Computed values

Formula	Space group	Case	Functional	Remark	Result
ZnMoN2	P63mc	(10-15) surface	DFT-r2SCAN	may be polar	surface energy per unit area 2.28 J/m2
Cs2PtBr2Cl4	I4/mmm, tetragonal	-	HSEsol	-	calculated bandgap energy 2.83 eV
Mg2Sn2AsP3	C2	-	r2SCAN+rVV10	-	net magnetization 0.00 μ_B/atom
CaMgZnP2 (11-1)	P2/m, monoclinic	-	DFT-r2SCAN	-	VBM depth below vacuum 4.05 eV